{"compound": "germanium (Ge)", "system": "substitutional Al impurity paired with a substitutional Sb impurity, at the measured lattice, charge 0, C3v symmetry, local vibrational mode: the highest of 2, 2-fold degenerate", "method": "r²SCAN", "wave number within the harmonic approximation [1/cm]": 392, "harmonic vibrational frequency (64-site supercell, single k-point) [1/cm]": 397}
{"compound": "amorphous indium gallium zinc oxide with an atomic ratio of In:Ga:Zn = 10:1:1", "system": "O atom (bonded to 4 In; 3.85 Å from the defect) at an O vacancy holding one H (charge -1; as H on metal; the missing O was bonded to 4 In; nearest metals In at 1.7 Å, In at 1.9 Å, In at 2.6 Å, In at 2.6 Å and In at 4.0 Å)", "method": "r²SCAN", "remark": "such values missed their lab check; a learned potential made the glass; it may ionize in a larger cell; metals trap two of the electrons, and in HSE06 such forms are almost never as stable as charge +1", "oxygen-17 quadrupolar coupling C_Q [MHz]": 1.71, "η_Q": 0.56}
{"compound": "GeSe with an amorphous structure", "system": "reaction Ge-Se + H2 → Ge-H + H-Se of one molecule with one Ge-Se bond, one typical site, bond length 2.38 Å, attacked Ge bound to 2 Se and 2 Ge, leaving Se bound to 2 Ge with a bond angle of 105°", "method": "transition-state theory on r2SCAN+rVV10", "remark": "not checked against measurements; a learned potential made the glass; other bonds change too; rough, as the saddle's unstable mode wasn't resolved; no tunnelling or back reaction", "log10(A/s⁻¹) at 900 °C (ZPE term included in A)": 12.2}
{"compound": "hydroxylated monoclinic HfO2(-111), with 2.3 terminal OH and 2.3 bridging OH per nm²", "system": "surface O atom (bonded to 2 Hf, and to Ga of the adsorbate; 0.7 Å below the adsorbate-free surface's top heavy atom) beside the adsorbed product of the step O-H* + O-Ga(OH)2* → (O)2Ga(OH)* + H2O (earlier: GaMe3 binds at O-H and loses Me as CH4, then H2O replaces the grafted group's Me with OH, releasing CH4 (twice)), coverage 0.76 per nm²", "method": "HSE06 ΔSCF on r2SCAN+rVV10 geometries", "remark": "its lab check passed, but had no case like this; the product may have lower forms", "BE(O 1s) relative to E_vac of the surface prior to adsorption (single-line experimental calibration) [eV]": 535.20, "O 1s binding energy shift relative to the substrate peak [eV]": 0.00}